DFT results

According to r²SCAN+rVV10, the etch step (*O)3SiCl + H2O(g) → (*O)2SiCl(OH) + *OH (H2O breaking the Si-O back bond) on α-cristobalite SiO2(101) surface with 4.9 single silanols/nm² (1.63 nm² cell) (remark: charges from the smooth valence density) has a Bader charge of the reacting Si atom at the transition state of 3.19 e and a Bader charge of the reacting H atom at the transition state of 0.66 e.